Calculated properties

crystal	space group	system	theory	remark	result
amorphous In-Ga-Zn oxide (In:Ga:Zn = 3:1:1)	-	In atom (bonded to 5 O and 1 H; to 6 O without the defect; 1.93 Å from the defect) at an O vacancy holding two H (charge 0; as two H on metals; the missing O was bonded to 2 In and 2 Zn; nearest metals Zn at 1.9 Å, In at 2.2 Å, Zn at 2.5 Å, In at 2.5 Å and Zn at 3.0 Å)	HSE06 on r2SCAN geometries	such values missed their lab check, which had only other elements; a learned potential made the glass	quadrupole coupling constant C_Q of ¹¹⁵In -145 MHz
low-density amorphous InGaZnO4 (5.24 g/cm³)	-	O atom (bonded to 1 In, 1 Ga and 2 Zn; 3.31 Å from the defect) at interstitial H (charge +1; as a hydroxyl; nearest metals Ga at 2.5 Å, Zn at 2.5 Å, Zn at 2.9 Å, In at 3.1 Å and In at 3.4 Å)	HSE06 on r2SCAN geometries	such values missed their lab check; a learned potential made the glass	¹⁷O NMR quadrupolar coupling parameter C_Q 2.92 MHz
gas-phase dissociative electron attachment e⁻ + WO2Me → WO2 + CH3⁻	-	-	B2GP-PLYP-D3(BJ)//ωB97X-D3(BJ)	not checked against measurements	reaction threshold energy from thermochemistry at 0 K 3.44 eV
amorphous Si3N4 with 4.3 NH2 and 4.3 NH per nm²	-	reaction [C6H4N3]* + Ru(tmm)(CO)3 → [C6H4N3]Ru(tmm)(CO)2* + CO (Ru(tmm)(CO)3 = tricarbonyl(trimethylenemethane)ruthenium) at a full inhibitor layer of benzotriazole (bound by benzotriazole + NH2* → C6H4N3* + NH3; 3.4 per nm²), 1.16 nm² cell	optB88-vdW//r2SCAN+rVV10	not checked against measurements; from a constrained structure, not a true saddle; its edge-sharing tetrahedra may be unusually reactive; one patch of a glass that a learned potential made; the slab has a lower form	ΔE‡ relative to the separated reactants 3.15 eV; activation barrier from the adsorbed state 3.94 eV
In2O3 in the amorphous phase	-	O atom (bonded to 4 In; 2.33 Å from the defect) at an O vacancy holding two H (charge +2; as one H on metal and a hydroxyl; the missing O was bonded to 4 In; nearest metals In at 2.0 Å, In at 2.3 Å, In at 2.4 Å, In at 3.0 Å and In at 3.7 Å)	HSE06 on r2SCAN geometries	such values missed their lab check; a learned potential made the glass	¹⁷O NMR quadrupolar coupling parameter C_Q 4.99 MHz
the reactant complex of the gas-phase ligand exchange GaF3 + Al(CH3)2Cl → GaClF2 + Al(CH3)2F	-	singlet	PW6B95-D3(BJ)//ωB97X-D3(BJ)	not checked against measurements	enthalpy at 298 K with respect to the infinitely separated reactants -176.6 kJ/mol
ordered Hf0.5Zr0.5O2	P21	hydrogen substitutional on oxygen, an ordered alloy, on the 2a site with 2 Zr + 1 Hf + 1 O neighbours at a mean 2.21 Å	DD-RSH-CAM	the carriers may be the host's own; a further charge may be stable; this method missed its lab check	highest stable charge state 1 e; lowest stable defect charge state -1 e
a shorted capacitor of polar (Pca21) Hf0.5Zr0.5O2 (001) between N-ended NbN(111) electrodes	-	8 cation planes thick, ordered alloy, rock-salt NbN strained to fit the film, abrupt single-domain model, polarization counted from cubic fluorite	r2SCAN+rVV10	not checked against measurements; an electrode reconstructed	bulk-normalized out-of-plane polarization at the film's midplane 130 %
AlMe2Cl adsorbed on bare α-quartz SiO2(0001), closed by siloxane bridges	-	coverage 0.70 per nm², intact	HSE06-D3//r2SCAN+rVV10	not checked against measurements; counts from the monomer, though the vapour can be largely dimers	adsorbate binding energy E_b (more negative = stronger binding) -0.67 eV
a-TiO2 (4.1 OH/nm²)	-	HfCl4 adsorbed on a full inhibitor layer of butanethiol (bound by BuSH + OH* → C4H9S* + H2O; 2.7 per nm²), less one molecule per cell,, 1.46 nm² cell, gas at 10 Pa	transition-state theory on HSE06-D3(BJ)//r2SCAN+rVV10	not checked against measurements; one patch of a glass that a learned potential made; with estimated vibrations	log10(θ) at adsorption-desorption equilibrium for the intact molecule, 250 °C, reactions ignored 0.0
Nd-doped zinc-blende AlN (33.3% of cations replaced)	-	stress-free, one quasi-random Al32Nd16N48 cell	r²SCAN	not checked against measurements	a 4.719 Å
gas-phase reaction HfI4 + SiH3NHSiH3 → Hf(N(SiH3)2)I3 + HI	-	second reactant: a molecular model of an imide bridge; surface modeled: silicon nitride	ωB97X-D3(BJ)	-	reacting Hf-I bond length in reactant 1 2.64 Å; Mayer bond index for the Hf-I bond that reacts in the first reactant 1.26; q(Hf) (Hirshfeld, reactant 1) 0.39 e; d(H–N) of the reacting bond in the second reactant 1.01 Å; MBO of the reacting H–N bond in reactant 2 0.91
RhAl deposition on RhAl(110) (Al/Rh termination) by thermal ALD with successive [RhCl(PF3)2]2, AlI3 and H2 exposures	-	doses: 10 Pa for 2 s then 100 Pa for 10 s then 100 Pa for 10 s, with 5 s purges	a mean-field microkinetic model on rev-vdW-DF2 (worse than guessing on published processes)	this model missed its lab check; growth from the precursor alone may be false; by-products leave only because the model's crowding weakens their binding; unlimited, CVD-like growth from an endless supply of gas, with solid Rh2P favoured; the amount may depend on the film's assumed reach	net growth per cycle of aluminum at a deposition temperature of 400 °C 31 atoms/nm²; net growth per cycle of rhodium at a deposition temperature of 400 °C 31 atoms/nm²
alpha-Al2O3	R-3c	oxygen interstitial adjacent to an oxygen interstitial, charge -1, spin 1/2, about C1 symmetry, nucleus: O with 3 Al at 1.85 to 1.91 Å and 1 O at 1.90 Å, part of the defect and with the most spin	DD-PBE0 on HSE06 geometries	this charge is never the stable one	isotropic hyperfine interaction with the oxygen-17 nucleus -46.9 MHz; anisotropic part b of the ¹⁷O hyperfine interaction (A∥ = a_iso + 2b) -84.9 MHz; e²qQ/h for ¹⁷O -7.26 MHz; Voronoi atomic spin population ρ 0.480 electrons
aqueous-phase Si–N bond breaking by H3PO4 in silicon nitride modeled by the Si(NH2)3-NH2 cluster	-	3 further explicit waters, etchant at 1 mol/L, associative path	PBE0-D3(BJ)/SMD//B3LYP-D4	this method missed its lab check; the change with temperature is unreliable; ωB97M-V's Si-N barriers are far below those from measured etch rates	decadic logarithm of the Eyring–Polanyi rate per bond in s⁻¹ at 80 °C with etchant at 1 mol dm⁻³ 6.3; decadic logarithm of the Eyring–Polanyi rate per bond in s⁻¹ at 160 °C with etchant at 1 mol dm⁻³ 7.5
benzaldehyde adsorbed on bare TiN(100)	-	coverage 0.86 per nm², intact	rev-vdW-DF2	the same calculation in r2SCAN+rVV10 missed its lab check	adsorbate binding energy E_b (more negative = stronger binding) -1.87 eV